With r2SCAN, we obtain for the oxygen vacancy with an added nitrogen atom near the interface of monoclinic HfO2(001) deposited on amorphous SiO2 (5.9 Å from interface 1 in m-HfO2) (remark: one site in one model; not checked against measurements) a N binding energy at fixed charge state q = +2 (free-atom reference, positive = bound) of 2.07 eV, a N binding energy at fixed charge state q = +1 (free-atom reference, positive = bound) of 4.04 eV, a N binding energy at fixed charge state q = 0 (free-atom reference, positive = bound) of 6.19 eV, a N binding energy at fixed charge state q = -1 (free-atom reference, positive = bound) of 9.39 eV, a binding energy (positive if bound) relative to a free N atom (Fermi level at the VBM of monoclinic HfO2) of 2.65 eV and a binding energy (positive if bound) relative to a free N atom (Fermi level at mid-gap of monoclinic HfO2) of 5.56 eV.
With r2SCAN, we obtain for V_O + N near the interface of a-Al2O3 on a-InGaZnO4 (a-InGaZnO4 side of interface 1, d = 0.2 Å) (remark: one site in one model; a lower structure may be missing; the defect moves or rebonds away from this site; includes a wider rearrangement of the stack; its depth differs with its charge; not checked against measurements) a nitrogen binding energy (positive when bound, relative to the free atom) for EF at the top of the valence band of amorphous InGaZnO4 of 6.93 eV and an energy released on binding a free N atom, with the Fermi level at mid-gap of amorphous InGaZnO4 of 4.67 eV.